At the r2SCAN meta-GGA level, intermetallic SrPdIn₂ (Cmcm, no. 63) shows a wavelength of the dip in R(λ) of 610 nm and a reflectance at the dip of 50 %.
At the r2SCAN meta-GGA level, Sc3Zr2 (R-3m) shows a nearest-neighbour Sc–Zr distance of 3.16 Å and a distance between nearest scandium atoms of 3.23 Å.